First-principles data

Formula; Space group; Theory; Result
Ba2Ti2F11; P3221, no. 154; r2SCAN+U; spacing between the uppermost valence band and the next one of like spin 0.00 eV
Cs6ZnCoO5; Cm, no. 8; r2SCAN+U+rVV10; "spacing between the uppermost valence band and the next one of like spin 0.38 eV; energy offset to the valence-band maximum of the other spin channel 0.20 eV"
RbBe2PuCl8; R-3, no. 148; r2SCAN+rVV10; "spacing between the uppermost valence band and the next one of like spin 0.20 eV; energy offset to the valence-band maximum of the other spin channel 1.20 eV"
KGdSiSe4; P21, no. 4; r2SCAN+rVV10; spacing between the uppermost valence band and the next one of like spin 0.04 eV
CsFeBr4; Pnma, no. 62; r2SCAN+U+rVV10; spacing between the uppermost valence band and the next one of like spin 0.00 eV
Na3Sr2NpS6; C2/m, no. 12; r2SCAN+rVV10; spacing between the uppermost valence band and the next one of like spin 0.19 eV
Sr3Fe2WO9; C2/m; r2SCAN+U; spacing between the uppermost valence band and the next one of like spin 0.00 eV
CeAsO3; P21/m, no. 11; r2SCAN+U; "spacing between the uppermost valence band and the next one of like spin 0.00 eV; energy offset to the valence-band maximum of the other spin channel 1.15 eV"
LiCu2F4; P21/m, no. 11; r2SCAN meta-GGA; spacing between the uppermost valence band and the next one of like spin 0.71 eV
NiAlF5; Immm, no. 71; r2SCAN+U; spacing between the uppermost valence band and the next one of like spin 0.06 eV
KCoO2; I-42d, no. 122; r2SCAN+U; spacing between the uppermost valence band and the next one of like spin 0.70 eV
copper(II) tantalate; Immm, no. 71; r2SCAN meta-GGA; spacing between the uppermost valence band and the next one of like spin 0.00 eV
BaMgVF6; P-31c, no. 163; r2SCAN+U; spacing between the uppermost valence band and the next one of like spin 0.00 eV
Ba6NpO8; Fm-3m; r2SCAN meta-GGA; spacing between the uppermost valence band and the next one of like spin 0.00 eV
HgPdF5; C2/c, no. 15; r2SCAN meta-GGA; spacing between the uppermost valence band and the next one of like spin 0.00 eV
InCrVF6; P312, no. 149; r2SCAN+U; "spacing between the uppermost valence band and the next one of like spin 0.00 eV; energy offset to the valence-band maximum of the other spin channel 1.99 eV"